According to DFT (PBEsol), the point defect Lu_Y (7-fold site) in PdIr2Y4 (#166) (1 in 16) has a density of states N(E) averaged over approximately E_F ± 0.4 eV of 0.513 states/eV per atom.

At the DFT (r2SCAN) level, the point defect W_Cu (site 2 of 2) in famatinite-type Cu3AsSe4 (1 in 12) shows a density of states N(E) averaged over approximately E_F ± 0.4 eV of 0.381 states/eV per atom.

At the MS0 level, the point defect Bi_Mg (4-fold site) in Mg4RbSb3 (#166) (1 in 16) shows a ΔE_sub of 1.88 eV.

According to r²SCAN+SOC, Ca2Pd4InSn (P-3m1) has a density of states N(E) averaged over approximately E_F ± 0.2 eV of 0.451 states/eV per atom.

At the PET-OMat-S (machine-learned potential) level, Zn6Ca5Sr (#65) (remark: without LO-TO splitting) shows an ω_max(Γ) of 175 cm-1.

At the PBEsol+D3(BJ) level, a neutral Te-on-Cd antisite (site 4 of 4) in Cd4Zn4S7Te (Pm) (32-atom cell) shows a theoretical max. energy gap near E_F of 0.467 eV and a theoretical highest occupied to lowest unoccupied eigenvalue gap of 0.467 eV.

At the DFT (LDA) level, the point defect Ag_V in tetragonal scheelite VBiO4 (1 in 4) shows a net spin magnetic moment per cell of 0.000 Bohr magnetons and a maximum spin magnetic moment on a single atom of 0.000 Bohr magnetons.

At the r²SCAN+rVV10 level, Ti substituting for Ca (next to 6 As and 6 Cu) in Ca3Cu2Ni2As4 (P-3m1) (1 in 9) shows a density of states N(E) averaged over approximately E_F ± 0.4 eV of 0.419 states/eV per atom, a spin polarization near E_F of 15.36 %, a net spin magnetic moment per cell of 1.205 Bohr magnetons and a maximum spin magnetic moment on a single atom of 1.303 Bohr magnetons.

According to r²SCAN+D3(BJ)-ATM, the neutral point defect V_Zn in ZnFr2Te2 (#15) (30-atom cell) has a theoretical max. energy gap near E_F of 1.645 eV and a theoretical highest occupied to lowest unoccupied eigenvalue gap of 0.353 eV.

According to AM05, the neutral point defect Al_Ag in Al2AgV (#123) (32-atom cell) has a density of states N(E) averaged over approximately E_F ± 0.4 eV of 0.578 states/eV per atom.

According to hybrid DFT (HSE06), the point defect O_N (site 3 of 3) in Al2Ti8CN5 (#164) (5% O) has a density of states N(E) averaged over approximately E_F ± 0.4 eV of 0.230 states/eV per atom.

According to DFT (PBEsol), the neutral point defect Ca_Sr (14-fold site) in Al9CaSr4 (#166) (28-atom cell, from the pure elements) has a defect formation energy of -0.05 eV.

According to hybrid DFT (HSE06), I substituting for S (site 2 of 2) in a sheet of W3MoS4Te4 (1 in 12) (remark: doubtful) has an E_vac − E_CBM of 3.91 eV.

At the r²SCAN+rVV10 level, the point defect Au_Cu (4-fold site) in Cu3MgCa2As4 (#115) (1 in 12) shows a density of states N(E) averaged over approximately E_F ± 0.4 eV of 0.131 states/eV per atom.

According to PBEsol+D3(BJ), SnCaS2 (#123) has a bulk modulus K of 67 GPa.

According to DD-RSH-CAM, the point defect Hf_Y (8-fold site) in TaY3O7 (#63) (1 in 12) has a theoretical max. energy gap near E_F of 3.534 eV, a theoretical highest occupied to lowest unoccupied eigenvalue gap of 2.554 eV, a net spin magnetic moment per cell of 1 Bohr magnetons and a maximum spin magnetic moment on a single atom of 0.408 Bohr magnetons.

At the DFT (LDA) level, Ga2Mo2C (#194) shows a density of states N(E) averaged over approximately E_F ± 0.4 eV of 0.436 states/eV per atom.

According to DFT (PBEsol), CoFe2Mn2 (#69) has a cell volume per atom of 10.7 A^3/atom.

According to r²SCAN+SOC, SnCu7 (#225) (remark: doubtful) has a density of states N(E) averaged over approximately E_F ± 0.4 eV of 0.292 states/eV per atom.

According to r²SCAN+SOC, the neutral point defect V_Ru in ZnRuHf2 (#123) (32-atom cell) has a density of states N(E) averaged over approximately E_F ± 0.4 eV of 0.418 states/eV per atom.

At the DFT (r2SCAN) level, the point defect Si_C (next to 3 Ti and 3 V) in V3Ti5C2N2 (#8) (1 in 4) shows a cell parameter a of 7.060 Å, a lattice parameter b of 6.925 Å, a c lattice constant of 6.121 Å, a doped-site bond distance d_avg, averaged over the 6 nearest neighbours of 2.314 Å and a ΔV_atom/V_atom of 4.612 %.

According to HSE12s, the (100) surface of Zr3W3N4 (C2) (3.9 Å film) has a theoretical band gap of 0.00 eV.

According to MACE-MPA-0 (machine-learned potential), rock-salt NpS has a cell volume per atom of 20.9 A^3/atom.

According to hybrid DFT (HSE06), the (100) surface of Ag2CuSnTe4 (I-42m) (9.2 Å film) (remark: doubtful: it includes the strain energy of another functional's geometry) has a surface formation energy of 0.40 J/m^2.